Formula & Space group & Case & Functional & Remark & Result \\
\hline
PbGeCSi & R3m & at 4 GPa & SevenNet-l3i5 (machine-learned potential) & - & volume 18 A^3/atom \\
monoclinic InGa3O6 & Cm & - & DFT (PBE) & - & CBM effective mass 0.20 m_0 \\
Ag2MgHgAs2S6 & P1 & -0.75% uniaxial strain along [100] & r2SCAN meta-GGA & - & CBM effective mass 0.53 m_0 \\
Nb3Mn2CoB & Fd-3m & - & DFT (PBE) & - & volume 14 A^3/atom \\
trigonal Ge2Si5C5 & P3m1 & - & DFT-LDA & doubtful: it includes the strain energy of another functional's geometry & formation energy per atom 0.5 eV/atom \\
trigonal InBNSb & P3m1 & +0.75% biaxial strain parallel to (11-20) & DFT (PBE) & doubtful & average Fermi velocity 3.584 10⁵ m/s \\
InGaAl4N6 & Cm & - & HSE06 hybrid DFT & - & theoretical minimum direct energy gap 3.635 eV \\
monoclinic Sc5InN6 & P2/m & - & HSEsol & - & theoretical minimum direct energy gap 1.472 eV \\